Computed values

Compound & Space group & Case & Method & Electron work function [eV] \\
\hline
YTiGe & P4/nmm & (101) surface, ending in Ti over 2 Ge & r²SCAN & 3.66 \\
MnIr$_2$ & No. 8 & (20-1) surface, Mn$_2$Ir termination above 3 Ir & r²SCAN & 4.96 \\
MnNb$_3$S$_6$ & No. 182 & (0001) surface, Mn termination above 3 S & r²SCAN & 3.14 \\
LaRu$_2$B$_2$ & No. 70 & (001) surface, Ru termination above LaB$_2$ & r²SCAN & 3.34 \\
EuCuOSe & P4/nmm & (100) surface, ending in EuCuOSe over EuCuOSe & r²SCAN & 4.52 \\
Ba2La3Si7 & P-62m & (0001) surface, ending in La3Si3 over Ba2Si4 & r²SCAN & 3.00 \\
PdAuBi$_2$ & No. 164 & (10-11) surface, Bi termination above Au & r²SCAN & 4.28 \\
TmMgGa & No. 189 & (0001) surface, Tm$_3$Ga termination above Mg$_3$Ga$_2$ & r²SCAN & 3.60 \\
YNiGa$_4$ & No. 63 & (100) surface, YNiGa$_4$ termination above YNiGa$_4$ & r²SCAN & 4.21 \\
La$_8$Ir$_5$Pd & No. 82 & (101) surface, Ir termination above Pd & r²SCAN & 3.26 \\
YAu2Si2 & I4/mmm & (103) surface, ending in Au over Si & r²SCAN & 4.44 \\
Hf$_2$Nb$_2$C$_3$ & No. 12 & (001) surface, Nb termination above C & r²SCAN & 3.58 \\
orthorhombic MnP & No. 62 & (100) surface, P termination above Mn & r²SCAN & 5.02 \\
Dy$_2$Al$_3$Si$_2$ & No. 12 & (001) surface, Si termination above Dy & r²SCAN & 3.77 \\
YPtGe & No. 62 & (100) surface, 2 Y termination above Ge & r²SCAN & 3.23 \\
Co$_2$Pt$_3$ & No. 139 & (105) surface, Co$_2$Pt$_3$ termination above Co$_2$Pt$_3$ & r²SCAN & 5.15 \\
TiMoC2 & R-3m & (10-14) surface, ending in TiMoC2 over TiMoC2 & r²SCAN & 3.88 \\
alpha-Pa & - & (101) surface, Pa termination above Pa & r²SCAN & 3.42 \\
YbMn$_4$Al$_8$ & No. 139 & (110) surface, 2 Al termination above 2 Al and YbMn$_2$ & r²SCAN & 4.43 \\
Ti3GaC & Cmcm & (021) surface, ending in half a plane of Ti over Ti & r²SCAN & 3.64 \\
Y$_3$PTe$_2$ & No. 12 & (001) surface, half a layer of Te termination above 3 Y & r²SCAN+rVV10 & 4.55 \\
Ba$_2$As & No. 139 & (001) surface, Ba termination above As & r²SCAN+rVV10 & 1.73 \\
Tb$_4$FeGa$_{12}$ & No. 229 & (111) surface, 3 Ga termination above Tb$_4$Ga$_6$ & r²SCAN & 4.14 \\
Sr$_2$NiPt$_3$Al$_4$ & No. 115 & (101) surface, half a layer of Sr termination above NiAl & r²SCAN & 2.89 \\
Fe$_5$Ni$_3$ & No. 65 & (001) surface, Fe$_3$Ni termination above Fe$_2$Ni$_2$ & r²SCAN & 4.77 \\
Ca$_3$MgPd$_3$ & No. 63 & (010) surface, 2 Ca termination above Pd and 2 Pd & r²SCAN & 2.51 \\
LaRu2As2 & I4/mmm & (103) surface, ending in Ru over As & r²SCAN & 3.95 \\
Zr$_3$CN$_2$ & No. 164 & (0001) surface, N termination above Zr & r²SCAN & 6.37 \\
UPtGe & No. 44 & (101) surface, U termination above U and 2 Pt & r²SCAN & 2.86 \\
Co$_2$CrAl & No. 225 & (111) surface, half a layer of Co termination above Cr & r²SCAN & 4.08 \\
Mg$_5$TiZn$_6$ & No. 65 & (001) surface, 3 Mg termination above 3 Zn & r²SCAN & 3.55 \\
YPdSi & No. 59 & (021) surface, Y$_4$Pd$_2$Si$_2$ termination above Pd & r²SCAN & 3.08 \\